DFT results

Q: What does r2SCAN meta-GGA give for a Ga atom (bonded to 4 O; 2.96 Å from the defect) at an O vacancy holding one H (charge -1; as H on metal; the missing O was bonded to 3 In and 1 Ga; nearest metals In at 1.6 Å, In at 1.8 Å, In at 2.2 Å, Zn at 3.5 Å and Ga at 3.6 Å) in amorphous form of InGaZnO4 (remark: not checked against measurements; a learned potential made the glass; metals trap two of the electrons, and in HSE06 such forms are almost never as stable as charge +1; without the cell's charged background, about 0.2 eV higher per unit of positive charge; with the core hole its sign may differ)?
A: The initial-state ΔBE(Ga 1s) vs. the Ga mean in the defect-free film is -0.28 eV and the Ga 1s binding energy shift in the initial-state approximation, relative to the same atom without the defect is -0.10 eV.

Task: estimate the r2SCAN meta-GGA result for a Ga atom (bonded to 4 O; 3.51 Å from the defect) at interstitial H (charge -1; as a hydroxyl; nearest metals Ga at 2.4 Å, Ga at 2.4 Å, Ga at 2.8 Å, Ga at 3.2 Å and Ga at 3.4 Å) in amorphous Ga2O3 (remark: not checked against measurements; a learned potential made the glass; metals trap two of the electrons, and in HSE06 such forms are almost never as stable as charge +1; includes a lasting rearrangement of the glass; without the cell's charged background, about 0.2 eV higher per unit of positive charge; with the core hole its sign may differ).
Answer: initial-state ΔBE(Ga 1s) vs. the Ga mean in the defect-free film 0.01 eV and Ga 1s binding energy shift in the initial-state approximation, relative to the same atom without the defect -0.47 eV

Q: What does r2SCAN meta-GGA give for a Ga atom (neighbours O at 1.86, 1.90 and 1.98 Å; H at 1.55 Å; nearest metal Zn at 2.86 Å; 1.55 Å from the defect) at an O vacancy holding one H (charge -1; as H on metal; the missing O was bonded to 3 Ga; nearest metals In at 1.6 Å, Zn at 1.7 Å, In at 2.6 Å, Ga at 2.7 Å and Zn at 3.9 Å) in amorphous indium gallium zinc oxide with an atomic ratio of In:Ga:Zn = 1:2:1 (remark: not checked against measurements; a learned potential made the glass; metals trap two of the electrons, and in HSE06 such forms are almost never as stable as charge +1; without the cell's charged background, about 0.2 eV higher per unit of positive charge; with the core hole its sign may differ)?
A: The initial-state ΔBE(Ga 1s) vs. the Ga mean in the defect-free film is 0.01 eV and the Ga 1s binding energy shift in the initial-state approximation, relative to the same atom without the defect is -0.31 eV.

Q: What does r2SCAN meta-GGA give for a Ga atom (neighbours O at 1.77, 1.83, 1.87 and 1.91 Å; nearest metal In at 2.65 Å; 2.71 Å from the defect) at an O vacancy (charge +2; the missing O was bonded to 2 In and 2 Ga; nearest metals Ga at 2.2 Å, In at 2.6 Å, In at 2.7 Å, Ga at 2.7 Å and Ga at 3.4 Å) in amorphous In-Ga oxide (In:Ga = 2:1) (remark: not checked against measurements; a learned potential made the glass; without the cell's charged background, about 0.2 eV higher per unit of positive charge; with the core hole its sign may differ)?
A: The initial-state ΔBE(Ga 1s) vs. the Ga mean in the defect-free film is 0.25 eV and the Ga 1s binding energy shift in the initial-state approximation, relative to the same atom without the defect is 0.59 eV.

Q: What does r2SCAN meta-GGA give for a Ga atom (bonded to 4 O; 3.99 Å from the defect) at an O vacancy (charge +2; the missing O was bonded to 2 In, 1 Ga and 1 Zn; nearest metals Ga at 1.7 Å, Zn at 2.1 Å, In at 2.4 Å, In at 2.5 Å and In at 3.5 Å) in amorphous indium gallium zinc oxide with an atomic ratio of In:Ga:Zn = 2:3:1 (remark: not checked against measurements; a learned potential made the glass; includes a lasting rearrangement of the glass; without the cell's charged background, about 0.2 eV higher per unit of positive charge; with the core hole its sign may differ)?
A: The initial-state ΔBE(Ga 1s) vs. the Ga mean in the defect-free film is 0.28 eV and the Ga 1s binding energy shift in the initial-state approximation, relative to the same atom without the defect is 0.17 eV.